According to DFT-HSE06, H_i in amorphous InGaZnO<sub>4</sub> with a low mass density of 5.53 g/cm³ (simulation cell of 168 atoms, sample ID 2, Fermi level at the conduction band bottom, energies vs. ½H<sub>2</sub>) (remark: a learned potential made the glass; the activation energy is too high, to judge by measurements) has an E<sub>f</sub> + E<sub>m</sub> (lowest formation energy, long-range migration barrier), q = +1 of 0.42 eV.

According to transition-state theory on HSE06-D3(BJ)//r2SCAN+rVV10 with a CCSD(T) cluster correction, the etch step (*O)SiF3 + FNO(g) → *ONO + SiF4(g) (FNO breaking the last Si-O back bond; once the site has reacted with 1 HF) on amorphous SiO<sub>2</sub> surface with 4.1 fluorine atoms per square nanometer (scission of the 1.61 Å bond at the Si with starting bonds Si-F 1.56, 1.57, 1.57 Å and Si-O 1.61 Å, in-plane cell area 1.45 nm²) (remark: r2SCAN+rVV10 missed its lab check on barriers; a lower path may exist; one patch of a glass that a learned potential made; one site of one small amorphous model; the surface is metastable, as it has a lower form) has a log₁₀[r(1 Torr, 25 °C)/s⁻¹] for reaction from the gas phase (r per free site) of -5.9, a log₁₀[r(1 Torr, 250 °C)/s⁻¹] for reaction from the gas phase (r per free site) of -3.1, a log₁₀[r(1 Torr, 600 °C)/s⁻¹] for reaction from the gas phase (r per free site) of -1.5, a log₁₀ of the surface reaction rate constant k (s⁻¹) from the adsorbed state at 25 °C of 2.0 and a log₁₀ of the surface reaction rate constant k (s⁻¹) from the adsorbed state at 250 °C of 5.5.

According to DFT-HSE06, C substituting for Hf (C<sub>Hf</sub>) in HfO<sub>2</sub> (Pca2<sub>1</sub>) (remark: a charge may not be stable; the host's gap may be too narrow) has a (-2/-3) CTL above the VBM of 5.10 eV, a (-2/-3) CTL below the CBM of 0.98 eV, a (-3/-4) CTL above the VBM of 5.14 eV and a (-3/-4) CTL below the CBM of 0.93 eV.

According to r2SCAN+rVV10, SiH<sub>4</sub> on mono-Cl-terminated Si(100)-(2×1), both dimer atoms carrying one Cl each (molecular adsorption, coverage 0.85 nm⁻²) has a Bader charge on the adsorbate (net, positive for electron loss) of 0.01 e and an adsorption-induced change in vacuum level, ΔE<sub>vac</sub> of 0.01 eV.

At the rev-vdW-DF2 level, the reaction COOH* → CO* + OH* on Al-terminated θ-CuAl2(001) (remark: this method missed its lab check) shows an activation energy from the adsorbed reactant of 0.45 eV.

According to r2SCAN on r2SCAN+rVV10 geometries, reacted Ti(NMe2)4 (turned into C8H25N4Ti (with H from the slab, with no bond to the surface)) on Ru(0001) with one fcc-bound H atom per top-layer Ru atom (at a coverage of 0.99/nm²) (remark: other products may be lower) has an adsorbate-modified work function of 2.29 eV.